Relaxed structures from a DFT study of these cases:
- an O vacancy with added NH near the interface of SiO2 on the polar faces of 4H-SiC (model 3)
- an O vacancy near the interface of SiO2 on the polar faces of 4H-SiC (model 3)

They can include metastable forms and reference structures, such as a clean host or a free molecule. Learned potentials proposed many of the starting structures, and made any amorphous part.

A periodic cell (C91H9NO61Si119, charge -1, net moment 1 μB), relaxed in r2SCAN:
281
Lattice="11.0972 0 0 -0.4268 11.089 0 -0.2774 0.1456 26.3739" pbc="T T T"
C 4.117 4.503 0.595
C 3.272 7.49 0.572
C 0.035 0.058 0.731
C 8.029 0.796 0.655
C 5.025 1.531 0.683
C 1.955 2.19 0.736
C 10.126 3.019 0.711
C 7.127 3.768 0.666
C 1.151 5.227 0.729
C 6.309 6.714 0.743
C 5.507 9.652 0.659
C 9.295 5.972 0.774
C 0.33 8.178 0.774
C 8.508 8.989 0.802
C 2.412 10.415 0.824
Si 3.712 2.758 1.223
Si 9.769 1.27 1.26
Si 6.733 2.032 1.297
Si 0.722 3.504 1.321
Si 8.844 4.248 1.306
Si 5.845 4.988 1.294
Si 2.861 5.746 1.254
Si 8.026 7.209 1.327
Si 5.01 7.946 1.285
Si 4.186 10.889 1.267
Si -0.108 6.461 1.354
Si 2.026 8.662 1.358
Si 10.227 9.451 1.391
Si 7.172 10.19 1.353
Si 1.622 0.549 1.604
C 3.718 2.765 3.15
C 9.727 1.281 3.182
C 6.723 2.026 3.183
C 0.743 3.503 3.213
C 8.851 4.241 3.199
C 5.855 4.985 3.18
C 2.881 5.734 3.164
C -0.1 6.463 3.236
C 8.014 7.22 3.212
C 5.007 7.944 3.181
C 2.037 8.668 3.244
C 7.163 10.167 3.223
C 4.165 10.891 3.181
C 10.175 9.429 3.266
C 1.612 0.547 3.392
Si 6.298 0.302 3.835
Si 8.436 2.513 3.825
Si 5.433 3.26 3.808
Si 2.454 4.005 3.818
Si 7.573 5.478 3.826
Si 4.58 6.219 3.821
Si 6.721 8.434 3.835
Si 3.74 9.171 3.848
Si 3.341 1.052 3.873
Si 0.309 1.797 3.894
Si 10.561 4.739 3.85
Si 1.607 6.947 3.862
Si 9.723 7.699 3.867
Si 0.766 9.889 3.931
Si 8.878 10.657 3.859
C 6.298 0.298 5.723
C 8.434 2.515 5.72
C 5.438 3.259 5.705
C 2.458 4.003 5.721
C 10.568 4.741 5.742
C 7.575 5.477 5.721
C 4.584 6.217 5.716
C 6.72 8.427 5.725
C 3.739 9.174 5.74
C 8.868 10.652 5.747
C 3.328 1.05 5.756
C 0.319 1.791 5.77
C 1.609 6.951 5.753
C 9.718 7.696 5.755
C 0.762 9.904 5.799
Si 6.72 2.027 6.342
Si 5.864 4.985 6.345
Si 1.61 0.556 6.396
Si 9.713 1.29 6.376
Si 3.738 2.778 6.365
Si 0.753 3.516 6.384
Si 8.86 4.244 6.353
Si 2.886 5.721 6.374
Si -0.099 6.465 6.385
Si 8.006 7.2 6.364
Si 5.013 7.936 6.364
Si 2.039 8.67 6.402
Si 10.145 9.418 6.398
Si 7.153 10.151 6.353
Si 4.169 10.895 6.372
C 9.717 1.287 8.246
C 6.716 2.025 8.219
C 3.73 2.778 8.244
C 8.867 4.248 8.231
C 5.863 4.984 8.228
C 8.013 7.201 8.246
C 5.008 7.93 8.248
C 7.152 10.142 8.228
C 4.16 10.89 8.246
C 1.606 0.558 8.282
C 0.755 3.514 8.27
C 2.884 5.721 8.263
C -0.094 6.473 8.272
C 2.033 8.673 8.285
C 10.15 9.423 8.278
Si 8.006 0.783 8.842
Si 7.155 3.758 8.845
Si 10.99 0.062 8.921
Si 4.997 1.535 8.863
Si 2.037 2.285 8.921
Si 10.138 3.011 8.889
Si 4.159 4.491 8.902
Si 1.179 5.238 8.917
Si 9.299 5.97 8.889
Si 6.303 6.706 8.87
Si 3.303 7.438 8.92
Si 0.327 8.195 8.941
Si 8.446 8.927 8.893
Si 5.442 9.656 8.871
Si 2.454 10.401 8.911
C 7.998 0.768 10.695
C 4.981 1.529 10.735
C 7.16 3.754 10.71
C 6.314 6.705 10.748
C 5.439 9.645 10.75
C -0.113 0.072 10.818
C 2.039 2.293 10.821
C 10.132 3.005 10.771
C 4.16 4.492 10.803
C 1.175 5.241 10.807
C 9.313 5.972 10.776
C 3.293 7.431 10.823
C 8.462 8.93 10.78
C 2.446 10.403 10.795
C 0.33 8.207 10.857
Si 6.714 2.007 11.255
Si 1.6 0.564 11.448
Si 9.658 1.289 11.418
Si 0.733 3.516 11.435
Si 8.862 4.243 11.382
Si 5.891 4.976 11.367
Si 8.032 7.2 11.381
Si 5.017 7.914 11.385
Si 7.154 10.144 11.358
Si 4.161 10.884 11.38
Si 3.754 2.775 11.475
Si 2.868 5.7 11.485
Si -0.087 6.473 11.474
Si 2.043 8.697 11.493
Si 10.152 9.451 11.501
C 6.703 1.966 13.042
C 8.856 4.263 13.249
C 5.909 4.974 13.221
C 8.05 7.211 13.242
C 7.14 10.118 13.223
C 1.602 0.595 13.311
C 9.588 1.292 13.299
C 0.703 3.523 13.292
C 5.025 7.874 13.253
C 4.177 10.87 13.256
C 3.792 2.778 13.439
C 2.864 5.674 13.428
C -0.069 6.485 13.39
C 2.073 8.719 13.426
C 10.165 9.482 13.458
Si 6.311 0.311 13.74
Si 6.74 8.381 13.798
Si 3.345 1.021 13.908
Si 0.196 1.8 13.93
Si 8.26 2.584 13.881
Si 5.647 3.23 13.899
Si 10.521 4.744 13.944
Si 7.594 5.497 13.878
Si 4.624 6.13 13.879
Si 1.65 6.993 14.039
Si 9.718 7.716 13.978
Si 3.846 9.152 13.958
Si 8.782 10.676 13.976
Si 2.372 3.905 14.067
Si 0.812 10.019 14.074
C 7.004 3.102 15.253
O 6.409 0.448 15.367
H 7.597 5.58 15.351
O 6.704 8.244 15.424
O 3.439 0.84 15.527
N -0.069 1.844 15.533
O 4.778 5.933 15.493
H 9.631 7.665 15.457
O 10.268 4.881 15.57
O 4.222 9.111 15.591
O 8.438 10.634 15.604
O 2.062 3.664 15.689
O 1.802 7.187 15.678
O 1.047 10.235 15.72
H 7.062 3.32 16.31
Si 7.101 11.052 16.428
Si 0.961 2.629 16.518
Si 5.556 8.714 16.47
Si 2.393 0.212 16.594
Si 4.688 6.032 17.086
Si 10.559 4.904 17.154
Si 1.871 6.793 17.246
O 6.312 9.9 17.279
O 1.777 1.498 17.374
O 7.877 1.149 17.451
O 5.235 7.507 17.5
O 0.118 3.514 17.619
O 3.165 5.89 17.558
O 0.551 5.995 17.553
O 5.502 4.835 17.785
O 2.74 10.551 17.803
O 9.333 5.49 18.065
O 1.86 7.914 18.421
Si 7.593 1.63 18.937
O 7.046 3.151 18.992
Si 5.748 4.093 19.193
Si 9.654 6.308 19.449
O 10.52 7.699 19.435
Si 2.597 10.554 19.408
O 6.515 0.668 19.694
O 4.492 3.185 19.658
Si 0.927 8.261 19.709
O 8.991 1.559 19.756
O 1.169 9.87 19.846
O 3.839 9.626 19.923
O 8.209 6.727 20.029
O 3.094 0.947 20.078
O 6.033 5.221 20.316
O 10.454 5.239 20.392
O 5.886 7.877 20.5
Si 3.867 2.186 20.776
Si 6.794 6.569 20.772
Si 4.783 8.937 21.034
O 1.372 7.653 21.163
Si 6.284 0.597 21.307
Si 9.06 1.682 21.356
O 5.045 1.552 21.699
O 2.938 3.05 21.775
O 9.415 3.19 21.765
Si 10.36 4.494 21.815
O 5.586 10.156 21.766
O 10.144 0.673 21.995
O 7.621 1.224 21.978
O 3.833 8.117 22.047
O 2.777 5.699 22.087
Si 2.473 7.282 22.285
O 0.689 4.118 22.449
O 7.11 6.397 22.36
Si 2.29 4.253 22.624
O 9.635 5.517 22.817
O 8.739 9.652 23.241
Si 8.247 6.004 23.426
Si 9.506 11.07 23.429
O 2.022 7.601 23.851
O -0.123 11.022 24.102
O 2.689 4.204 24.212
O 8.68 7.293 24.286
Si 8.064 8.752 24.405
O 9.039 0.84 24.458
O 7.722 4.954 24.509
O 6.457 8.628 24.51
O 7.163 2.448 24.649
O 5.258 4.105 24.604
O 4.088 6.407 24.748
O 3.966 9.116 24.673
O 5.964 11.116 24.653
Si 3.174 7.734 25.037
Si 3.909 4.825 25.102
Si 7.599 1.004 25.177
Si 6.744 3.883 25.191
Si 5.389 9.684 25.178
Si 0.822 0.396 25.55
O 1.362 1.97 25.688
O 8.547 9.444 25.777
O 1.746 10.551 25.772
H 4.754 1.661 25.958
H 9.882 3.188 25.987
H 0.821 5.367 26.003
H 6.051 6.856 26.022
H 9.054 6.133 26.06
H 0.052 8.334 26.05

A periodic cell (C91H9NO61Si119, charge -2), relaxed in r2SCAN:
281
Lattice="11.0972 0 0 -0.4268 11.089 0 -0.2774 0.1456 26.3739" pbc="T T T"
C 4.113 4.5 0.592
C 3.266 7.489 0.571
C 0.03 0.056 0.734
C 8.024 0.794 0.658
C 5.02 1.529 0.685
C 1.95 2.187 0.739
C 10.121 3.016 0.714
C 7.124 3.769 0.663
C 1.145 5.224 0.729
C 6.304 6.713 0.745
C 5.502 9.65 0.662
C 9.289 5.971 0.776
C 0.325 8.176 0.776
C 8.502 8.988 0.806
C 2.408 10.413 0.827
Si 3.707 2.756 1.226
Si 9.763 1.267 1.266
Si 6.728 2.031 1.3
Si 0.717 3.501 1.326
Si 8.839 4.246 1.311
Si 5.84 4.986 1.296
Si 2.857 5.743 1.255
Si 8.021 7.208 1.333
Si 5.004 7.945 1.289
Si 4.181 10.888 1.274
Si -0.114 6.459 1.357
Si 2.022 8.66 1.362
Si 10.221 9.448 1.397
Si 7.167 10.188 1.359
Si 1.618 0.547 1.609
C 3.714 2.762 3.15
C 9.721 1.277 3.185
C 6.718 2.023 3.185
C 0.738 3.5 3.214
C 8.845 4.238 3.2
C 5.85 4.982 3.18
C 2.877 5.732 3.163
C -0.106 6.461 3.235
C 8.008 7.218 3.215
C 5.002 7.942 3.183
C 2.033 8.666 3.245
C 7.157 10.164 3.227
C 4.161 10.889 3.185
C 10.169 9.426 3.268
C 1.607 0.543 3.395
Si 6.294 0.299 3.844
Si 8.431 2.51 3.831
Si 5.429 3.257 3.815
Si 2.451 4.002 3.822
Si 7.567 5.476 3.832
Si 4.576 6.216 3.827
Si 6.715 8.433 3.844
Si 3.337 1.048 3.88
Si 0.302 1.793 3.899
Si 10.555 4.737 3.853
Si 1.603 6.944 3.865
Si 9.717 7.696 3.873
Si 3.736 9.168 3.857
Si 0.76 9.885 3.937
Si 8.871 10.653 3.867
C 6.295 0.294 5.731
C 8.428 2.511 5.722
C 5.436 3.255 5.708
C 2.456 3.998 5.718
C 10.561 4.739 5.739
C 7.569 5.475 5.722
C 4.581 6.215 5.718
C 1.605 6.947 5.75
C 6.714 8.428 5.732
C 3.735 9.171 5.746
C 3.323 1.043 5.759
C 0.311 1.784 5.771
C 9.71 7.692 5.757
C 0.753 9.895 5.801
C 8.861 10.645 5.751
Si 1.603 0.548 6.4
Si 9.703 1.282 6.385
Si 6.717 2.023 6.355
Si 3.736 2.772 6.373
Si 0.748 3.513 6.379
Si 8.853 4.242 6.361
Si 5.86 4.982 6.355
Si 2.882 5.718 6.377
Si -0.103 6.463 6.388
Si 7.997 7.199 6.373
Si 5.009 7.933 6.379
Si 2.035 8.666 6.409
Si 10.135 9.412 6.412
Si 7.149 10.149 6.377
Si 4.166 10.893 6.386
C 9.702 1.275 8.248
C 6.713 2.019 8.226
C 3.729 2.769 8.245
C 0.751 3.512 8.249
C 8.858 4.246 8.232
C 5.857 4.98 8.232
C 8.001 7.2 8.248
C 1.596 0.544 8.275
C 2.88 5.719 8.258
C -0.096 6.472 8.265
C 5.007 7.926 8.26
C 2.031 8.669 8.286
C 10.136 9.414 8.289
C 7.15 10.141 8.255
C 4.16 10.889 8.257
Si 10.978 0.053 8.931
Si 7.992 0.786 8.884
Si 5.004 1.534 8.889
Si 2.024 2.275 8.905
Si 10.139 2.999 8.874
Si 7.143 3.748 8.86
Si 4.152 4.487 8.905
Si 1.175 5.234 8.913
Si 9.293 5.979 8.884
Si 6.301 6.698 8.895
Si 3.301 7.433 8.932
Si 0.324 8.195 8.947
Si 8.435 8.913 8.931
Si 5.44 9.652 8.896
Si 2.453 10.397 8.918
C 7.978 0.778 10.748
C 10.139 2.988 10.73
C 7.149 3.749 10.719
C 9.314 5.988 10.75
C 10.966 0.059 10.819
C 4.994 1.533 10.763
C 2.015 2.274 10.777
C 4.146 4.484 10.787
C 1.172 5.237 10.796
C 6.31 6.693 10.773
C 3.294 7.428 10.83
C 8.445 8.903 10.831
C 5.438 9.641 10.768
C 2.451 10.4 10.796
C 0.332 8.213 10.853
Si 8.881 4.245 11.31
Si 1.588 0.552 11.432
Si 9.654 1.295 11.441
Si 6.711 2.032 11.372
Si 3.713 2.762 11.442
Si 0.727 3.503 11.412
Si 5.872 4.963 11.394
Si 5.019 7.911 11.41
Si 7.147 10.14 11.407
Si 4.166 10.887 11.401
Si 2.866 5.693 11.488
Si -0.089 6.479 11.458
Si 8.022 7.153 11.461
Si 2.045 8.696 11.502
Si 10.143 9.441 11.524
C 8.938 4.27 13.095
C 6.703 2.027 13.204
C 5.859 4.955 13.233
C 1.592 0.568 13.283
C 9.593 1.305 13.314
C 3.71 2.757 13.317
C 0.703 3.511 13.263
C 5.027 7.883 13.273
C 7.135 10.111 13.271
C 4.184 10.879 13.273
C 2.861 5.672 13.429
C -0.057 6.5 13.352
C 8.033 7.108 13.364
C 2.08 8.717 13.435
C 10.153 9.467 13.476
Si 6.314 0.336 13.795
Si 3.32 1.029 13.87
Si 0.21 1.784 13.907
Si 10.541 4.757 13.875
Si 4.625 6.139 13.88
Si 6.75 8.346 13.851
Si 8.331 2.72 13.95
Si 5.482 3.252 13.959
Si 2.363 3.889 14.025
Si 7.598 5.209 13.976
Si 1.645 6.986 14.03
Si 9.717 7.685 14.003
Si 3.852 9.164 13.973
Si 8.784 10.691 13.996
Si 0.805 10.01 14.075
C 7.691 3.876 15.252
O 6.406 0.486 15.421
H 5.19 3.175 15.399
O 3.411 0.872 15.495
N 0.035 1.754 15.52
O 10.44 4.955 15.508
O 4.8 6.016 15.502
H 9.721 7.655 15.486
O 6.702 8.245 15.48
O 4.226 9.136 15.61
O 8.441 10.651 15.631
O 2.08 3.658 15.659
O 1.763 7.161 15.679
O 1.06 10.228 15.72
H 7.204 3.729 16.202
Si 0.993 2.624 16.495
Si 5.55 8.74 16.504
Si 7.107 11.075 16.453
Si 2.385 0.24 16.575
Si 10.567 4.9 17.102
Si 4.692 6.066 17.091
Si 1.86 6.771 17.243
O 6.318 9.924 17.314
O 1.815 1.527 17.401
O 7.888 1.189 17.459
O 5.212 7.543 17.545
O 0.087 3.491 17.565
O 0.573 5.948 17.621
O 3.17 5.892 17.554
O 5.514 4.876 17.796
O 2.742 10.565 17.783
O 9.336 5.504 18.011
O 1.854 7.915 18.403
Si 7.603 1.672 18.938
O 7.053 3.187 19.03
Si 5.744 4.12 19.193
Si 9.655 6.3 19.402
O 10.516 7.698 19.433
Si 2.599 10.561 19.383
O 4.488 3.2 19.645
O 6.527 0.699 19.693
Si 0.927 8.261 19.69
O 8.996 1.591 19.77
O 1.176 9.87 19.836
O 3.845 9.635 19.904
O 8.204 6.711 19.994
O 3.101 0.947 20.077
O 6.007 5.24 20.335
O 10.43 5.224 20.366
O 5.905 7.901 20.505
Si 3.868 2.196 20.758
Si 6.8 6.58 20.758
Si 4.787 8.956 21.018
O 1.376 7.653 21.149
Si 6.285 0.62 21.299
Si 9.058 1.697 21.367
O 5.047 1.576 21.692
O 2.935 3.058 21.761
O 9.421 3.198 21.8
Si 10.36 4.509 21.801
O 5.58 10.179 21.757
O 10.137 0.677 22.001
O 7.62 1.237 21.988
O 3.836 8.136 22.035
O 2.798 5.711 22.082
O 7.13 6.416 22.348
Si 2.48 7.294 22.269
O 0.697 4.146 22.43
Si 2.297 4.266 22.609
O 9.65 5.541 22.807
O 8.735 9.65 23.245
Si 8.256 6.01 23.418
Si 9.499 11.07 23.432
O 2.025 7.606 23.839
O -0.131 11.018 24.107
O 2.692 4.207 24.2
O 8.674 7.291 24.297
Si 8.059 8.75 24.41
O 9.033 0.838 24.464
O 7.731 4.944 24.489
O 6.452 8.627 24.513
O 5.262 4.116 24.601
O 7.155 2.444 24.652
O 4.084 6.41 24.748
O 3.962 9.119 24.674
O 5.959 11.114 24.657
Si 3.17 7.736 25.034
Si 3.907 4.827 25.099
Si 7.593 1.002 25.182
Si 6.747 3.886 25.186
Si 5.385 9.683 25.183
Si 0.815 0.394 25.555
O 1.356 1.968 25.69
O 8.539 9.445 25.78
O 1.741 10.551 25.774
H 4.75 1.657 25.96
H 9.877 3.184 25.99
H 0.815 5.363 26.004
H 6.047 6.856 26.024
H 9.045 6.132 26.062
H 0.047 8.334 26.052

A periodic cell (C91H9NO61Si119, charge -2), relaxed in r2SCAN:
281
Lattice="11.0972 0 0 -0.4268 11.089 0 -0.2774 0.1456 26.3739" pbc="T T T"
C 4.116 4.497 0.597
C 3.277 7.481 0.573
C 0.039 0.052 0.733
C 8.032 0.79 0.658
C 5.029 1.525 0.691
C 1.96 2.183 0.744
C 10.131 3.011 0.716
C 7.129 3.765 0.662
C 1.156 5.219 0.735
C 6.314 6.709 0.747
C 5.508 9.647 0.663
C 9.299 5.965 0.772
C 0.336 8.171 0.778
C 8.513 8.982 0.808
C 2.415 10.409 0.825
Si 3.717 2.753 1.233
Si 9.774 1.262 1.267
Si 6.738 2.028 1.304
Si 0.728 3.497 1.331
Si 8.848 4.241 1.308
Si 5.847 4.982 1.297
Si 2.866 5.739 1.262
Si 8.032 7.202 1.333
Si 5.014 7.94 1.29
Si 4.19 10.884 1.276
Si -0.103 6.453 1.357
Si 2.034 8.655 1.363
Si 10.233 9.444 1.398
Si 7.176 10.184 1.358
Si 1.627 0.542 1.609
C 9.738 1.272 3.188
C 6.736 2.019 3.189
C 3.732 2.758 3.157
C 0.756 3.494 3.22
C 8.862 4.232 3.201
C 5.866 4.977 3.184
C 2.893 5.727 3.171
C -0.089 6.454 3.238
C 8.026 7.212 3.216
C 5.019 7.937 3.186
C 2.05 8.661 3.247
C 7.175 10.16 3.228
C 4.178 10.884 3.187
C 10.186 9.421 3.271
C 1.624 0.539 3.396
Si 6.312 0.295 3.847
Si 8.449 2.505 3.836
Si 5.447 3.252 3.821
Si 2.468 3.996 3.829
Si 7.586 5.47 3.835
Si 4.594 6.211 3.831
Si 6.735 8.428 3.845
Si 3.355 1.043 3.882
Si 0.321 1.788 3.904
Si 10.574 4.731 3.858
Si 1.619 6.939 3.868
Si 9.736 7.69 3.874
Si 3.754 9.165 3.857
Si 0.779 9.881 3.939
Si 8.89 10.649 3.87
C 6.321 0.289 5.734
C 8.454 2.505 5.73
C 5.461 3.248 5.716
C 2.479 3.991 5.728
C 10.588 4.73 5.748
C 7.596 5.467 5.727
C 4.605 6.209 5.723
C 6.742 8.423 5.735
C 3.759 9.169 5.747
C 3.349 1.038 5.761
C 0.337 1.78 5.778
C 1.627 6.942 5.754
C 9.738 7.686 5.758
C 0.779 9.894 5.805
C 8.888 10.642 5.756
Si 1.632 0.546 6.407
Si 9.731 1.278 6.394
Si 6.744 2.015 6.364
Si 3.762 2.763 6.379
Si 0.774 3.504 6.394
Si 8.881 4.234 6.369
Si 5.886 4.975 6.359
Si 2.904 5.712 6.381
Si -0.079 6.454 6.396
Si 8.028 7.191 6.374
Si 5.034 7.931 6.373
Si 2.059 8.662 6.409
Si 10.163 9.405 6.412
Si 7.177 10.145 6.379
Si 4.194 10.891 6.39
C 6.75 2.01 8.24
C 8.895 4.235 8.244
C 5.89 4.973 8.236
C 8.041 7.191 8.248
C 5.037 7.928 8.249
C 1.637 0.544 8.285
C 9.742 1.272 8.262
C 3.762 2.759 8.252
C 0.784 3.5 8.273
C 2.904 5.713 8.26
C -0.07 6.459 8.279
C 2.061 8.664 8.284
C 10.17 9.404 8.287
C 7.185 10.138 8.258
C 4.195 10.89 8.262
Si 8.038 0.779 8.898
Si 5.04 1.533 8.908
Si 2.067 2.274 8.934
Si 10.172 2.994 8.906
Si 7.184 3.739 8.866
Si 4.175 4.478 8.898
Si 1.202 5.221 8.929
Si 9.32 5.961 8.906
Si 6.333 6.705 8.874
Si 3.334 7.43 8.922
Si 0.356 8.182 8.949
Si 8.469 8.906 8.927
Si 5.474 9.652 8.895
Si 2.492 10.39 8.917
Si -0.503 11.13 8.927
C 7.19 3.743 10.724
C 6.343 6.712 10.735
C 8.047 0.772 10.768
C 5.043 1.538 10.794
C 2.075 2.277 10.827
C 10.175 2.981 10.78
C 4.166 4.48 10.771
C 1.197 5.218 10.818
C 9.338 5.958 10.787
C 3.332 7.426 10.812
C 8.483 8.894 10.822
C 5.479 9.649 10.767
C 2.504 10.389 10.79
C -0.492 11.124 10.803
C 0.37 8.19 10.854
Si 5.893 4.983 11.312
Si 1.649 0.533 11.425
Si 6.771 2.025 11.384
Si 8.897 4.224 11.391
Si 5.053 7.919 11.395
Si 7.192 10.135 11.407
Si 4.209 10.887 11.415
Si 9.749 1.26 11.457
Si 3.786 2.778 11.51
Si 0.764 3.487 11.466
Si 2.896 5.698 11.47
Si -0.06 6.46 11.477
Si 8.046 7.149 11.454
Si 2.088 8.685 11.492
Si 10.181 9.421 11.509
C 5.855 5.012 13.097
C 6.783 2.015 13.216
C 8.914 4.234 13.222
C 1.679 0.533 13.254
C 9.748 1.253 13.328
C 5.057 7.902 13.257
C 7.18 10.112 13.271
C 4.232 10.887 13.285
C 0.738 3.489 13.354
C 2.881 5.699 13.386
C -0.036 6.477 13.379
C 8.046 7.105 13.353
C 2.122 8.707 13.409
C 10.187 9.431 13.441
C 3.81 2.796 13.466
Si 6.357 0.331 13.803
Si 4.636 6.163 13.847
Si 6.776 8.351 13.84
Si 3.383 1.02 13.934
Si 10.536 4.751 13.907
Si 0.383 1.705 13.961
Si 8.438 2.566 13.964
Si 5.682 3.374 13.985
Si 7.496 5.254 13.959
Si 1.674 6.998 14.026
Si 9.733 7.672 13.998
Si 3.883 9.174 13.983
Si 0.84 9.969 14.047
Si 8.841 10.655 13.985
Si 2.422 3.966 14.051
C 6.847 4.086 15.231
O 6.447 0.487 15.427
H 8.735 2.369 15.392
O 3.387 0.804 15.536
O 10.19 4.911 15.519
O 4.666 6.08 15.475
H 9.721 7.663 15.481
O 6.743 8.242 15.466
N 0.699 1.569 15.624
O 4.272 9.141 15.61
O 8.502 10.669 15.627
O 2.085 3.959 15.692
O 1.766 7.204 15.667
O 0.99 10.178 15.658
H 7.193 3.764 16.2
Si 2.056 0.487 16.473
Si 5.595 8.738 16.496
Si 7.157 11.08 16.453
Si 1.221 2.836 16.597
Si 10.488 4.946 17.093
Si 4.644 6.095 17.071
Si 1.81 6.841 17.24
O 6.38 9.915 17.304
O 7.923 1.19 17.473
O 2.133 1.897 17.522
O 0.023 3.521 17.483
O 0.508 5.992 17.529
O 5.254 7.538 17.526
O 3.13 5.999 17.593
O 5.404 4.883 17.799
O 2.22 10.652 17.766
O 9.261 5.507 18.012
O 1.73 7.936 18.442
Si 7.559 1.701 18.93
O 6.97 3.202 18.981
Si 5.645 4.115 19.181
Si 2.391 10.589 19.343
Si 9.537 6.287 19.423
O 10.405 7.671 19.456
O 4.399 3.186 19.633
O 6.485 0.718 19.661
Si 0.811 8.241 19.744
O 8.94 1.663 19.788
O 3.726 9.678 19.752
O 8.08 6.703 19.977
O 1.059 9.833 19.975
O 2.974 0.935 20.123
O 5.915 5.218 20.346
O 10.31 5.176 20.348
O 5.752 7.885 20.453
Si 3.772 2.188 20.747
Si 6.671 6.587 20.744
Si 4.641 8.991 20.896
O 1.231 7.559 21.183
Si 6.211 0.625 21.26
Si 8.995 1.696 21.389
O 4.984 1.59 21.661
O 5.464 10.18 21.661
O 2.864 3.065 21.767
Si 10.29 4.508 21.81
O 9.38 3.176 21.877
O 3.678 8.219 21.943
O 10.089 0.665 21.985
O 7.554 1.204 21.979
O 2.793 5.723 22.091
O 7.033 6.464 22.337
Si 2.402 7.293 22.262
O 0.646 4.213 22.433
Si 2.254 4.286 22.61
O 9.555 5.562 22.769
O 8.752 9.635 23.247
Si 8.168 6.032 23.392
Si 9.498 11.065 23.424
O 2.011 7.592 23.854
O -0.128 11.042 24.096
O 2.652 4.222 24.205
O 8.632 7.281 24.294
Si 8.057 8.753 24.412
O 9.024 0.819 24.459
O 7.647 4.97 24.467
O 6.451 8.649 24.512
O 5.22 4.054 24.615
O 7.179 2.451 24.65
O 4.09 6.394 24.747
O 3.961 9.105 24.669
O 5.938 11.129 24.664
Si 3.172 7.721 25.03
Si 3.886 4.813 25.099
Si 7.589 1.001 25.18
Si 6.721 3.877 25.184
Si 5.375 9.69 25.182
Si 0.823 0.396 25.551
O 1.367 1.968 25.695
O 8.555 9.434 25.783
O 1.746 10.549 25.772
H 4.757 1.655 25.967
H 9.891 3.179 25.992
H 0.83 5.358 26.01
H 6.057 6.852 26.026
H 9.055 6.126 26.056
H 0.059 8.329 26.055
